Simulation summary

Calculations on the (001) surface of Sc3Se2S (space group Immm) (ending in Se over Sc) with r2SCAN yield a mean in-plane tensile surface stress of 1.3 N/m.
Calculations on Y vacancy in alpha-YSF (space group P4/nmm) with r2SCAN with HSE06 band edges (remark: further charges may be stable) yield a N<sub>unpaired</sub> (q = +1) of 0.00, a N<sub>unpaired</sub> (q = -1) of 0.00, a N<sub>unpaired</sub> (q = -2) of 1 and a N<sub>unpaired</sub> (q = -3) of 0.00.
Calculations on tetragonal Ru<sub>2</sub>Ge<sub>3</sub>(102) surface (outermost layer Ge, subsurface Ge and Ge and, on the other side, outermost layer Ge, subsurface Ge and 2 Ru) with r2SCAN yield a mean surface excess energy per unit area of 1.55 J/m^2 and an isotropic part of the mean tensile surface stress of 1.2 N/m.
With HSE06, we obtain for a Ni-on-W substitution in ordered W<sub>0.5</sub>Mo<sub>0.5</sub>O<sub>3</sub> (space group #38) a (4-/-) charge transition level above the VBM of 1.66 eV and a (4-/-) charge transition level below the CBM of 1.07 eV.
With r2SCAN, we obtain for Th<sub>2</sub>N<sub>2</sub>Te(001) surface (space group #139) (outermost layer half a layer of Te, subsurface Th) a surface relaxation Δz of the outer Te atoms (relative to the slab center, outward positive) of -0.28 Å.
Calculations on a Sc interstitial in ScWN<sub>3</sub> (space group #11) with HSE06 (remark: further charges may be stable) yield a (2+/3+) charge transition level above the VBM of 1.74 eV, a (2+/3+) charge transition level below the CBM of 0.85 eV, a (+/2+) charge transition level above the VBM of 2.03 eV and a (+/2+) charge transition level below the CBM of 0.56 eV.
Calculations on dilute-limit Ca incorporation in Cr<sub>2</sub>As (space group #189) with r2SCAN (remark: it replaces Cr; with a chemical potential of 0.0 eV for the replaced atom) yield an impurity solution energy relative to its pure element of -1.14 eV.
Calculations on vacancy-mediated Sr diffusion on the Ge sublattice in rutile germanium dioxide (space group #136) (-6 charge state) with r2SCAN (remark: The guest and the vacancy have formal charges of one sign, so they may repel, and be kept together only by the definition) yield an E<sub>m</sub> along [1 1 0] of 2.50 eV, a maximum E<sub>saddle</sub> among steps that move the dopant of 2.13 eV, an upper-bound migration barrier for 2D percolation within the (1 -1 0) plane of 3.07 eV and an E<sub>m</sub> (3D, upper bound) of 3.08 eV.